## Ca2OS (P-4m2, No. 115)
rev-vdW-DF2 results
lowest optical phonon at the zone centre (negative if imaginary): -203.2 cm⁻¹

## InB2AlP4 (Amm2, No. 38), +1% axial strain in the [001] direction
PET-MAD-S 1.6+D3(BJ) (machine-learned potential) results
remark: without LO-TO splitting
top optical phonon: 679 cm-1